First-principles data

With DFT (PBEsol), we obtain for the band of the Si-O stretch of OH bonded to Si (mixed with the bend of OH bonded to Si; the lower in wavenumber of 2 such; one mode per cell) at the reacting site after the step O-H* + MoCl5 → O-MoCl4* + HCl on α-cristobalite SiO2(101) with 4.9 single silanols per nm² (1.6 nm² cell) (remark: such values missed their lab check in r2SCAN+rVV10; the product may have lower forms) a harmonic wavenumber of 908 cm-1.